First-principles data

formula  space group  system  theory  remark  calculated band gap [eV]
K16TiSi7Se8S16  Cm  -  HSE06  -  2.96
Dy3Ni4Sn4  Immm, orthorhombic  -  r2SCAN  4f levels left out  0.00
RbSm2CuSe4  Cmcm, orthorhombic  -  r2SCAN  4f levels left out  1.03
TlHoTe4  P4/nbm  -  r²SCAN+rVV10  4f levels left out  0.20
SrCaInN  Cmcm, orthorhombic  -  r2SCAN  -  0.00
AgCu15Si8Se16S8  P1  -  r²SCANh  -  1.82
Ce2InO2  I4/mmm  -  HSE06  -  0.13
Sr2CdWO6  P21/c  -  DD-RSH-CAM with spin-orbit coupling  -  5.82
BeCdGe2Sb4  I-4  -  HSE06  -  0.45
Sc4TiCo5  P4/mmm, tetragonal  non-spin-polarized  r²SCAN+rVV10  -  0.00
Hf4NbN5  P-6m2  -  r2SCAN  -  0.00
KGeP  P6_3mc, hexagonal  -  HSE06  -  1.37